HI(ads) on Cl-precovered Ir(111) with an Cl areal density of 7.8 × 10^14 cm⁻², surface cell area 1.03 nm² | rev-vdW-DF2 (remark: the layer rearranges into a higher form than its reference, and a lower one may exist; the search may have missed a lower arrangement of the layer) | net Bader charge on the adsorbate 0.35 e | work function change on adsorption -0.51 eV | highest harmonic wavenumber of the adsorbate 2024 cm-1
atomic Al on Al-precovered Ru(0001) (13.2 Al/nm²), surface cell area 1.59 nm² | rev-vdW-DF2 (remark: the surface itself rearranges; the search may have missed a lower arrangement of the layer) | net Bader charge on the adsorbate 0.72 e | work function change on adsorption -0.02 eV | highest harmonic wavenumber of the adsorbate 242 cm-1